At the r2SCAN ΔSCF on r2SCAN+rVV10 geometries level, a surface C atom (bonded to 3 H; 1.0 Å below the adsorbate-free surface's top heavy atom) beside reacted atomic F (bonded to the surface, from which CH3 came loose) on SiO₂ (amorphous, Si-CH₃ coverage 4.1 nm⁻²) (coverage 0.69 × 10¹⁴ cm⁻²) (remark: its lab check passed, but had no case like this; one small patch, and a learned potential made the glass; other products may be lower; less sure, as electrons probably drifted into a level that the hole pulls down; about the mean of a spin-split line) shows a binding energy E_b of the carbon 1s level with respect to the vacuum level of the surface without adsorbates (calibrated to one measured line) of 290.30 eV.